WC predicts that tetragonal SiSe₂ (space group I4̄2d, no. 122) (under 6 GPa) has a calculated minimum direct energy gap of 1.208 eV.
HSE06 predicts that cubic HfTiRu₂ (space group Fm3̄m, no. 225) (+2.4% biaxial strain parallel to (001), zero out-of-plane strain) has a density of states within about 0.2 eV of the Fermi energy of 0.163 states/eV per atom, an E_strained − E_unstrained of 28.98 meV/atom and a mean in-plane normal stress in the tension-positive convention of 11.86 GPa.
LDA predicts that orthorhombic Sc₂S₂Te (space group Immm, no. 71) (under biaxial strain of +3% in the (100) plane) has a mean atomic volume of 24.3 Å3/atom.
optB86b-vdW gives HfSn2S4Se2 (space group P-3m1) a formation energy per atom of -0.87 eV atom⁻¹.